Calculated properties

monoclinic Pb$_{3}$Sn$_{2}$Se$_{2}$Te$_{3}$ [C2/m]; DFT-LDA (remark: doubtful: it includes the strain energy of another functional's geometry); heat of formation: -0.36 eV per atom
monoclinic FeSeS [P2$_{1}$/c], S$_{i}^{0}$, 24-atom cell, from the pure elements; r2SCAN meta-GGA; E$_{form}$: 5.14 eV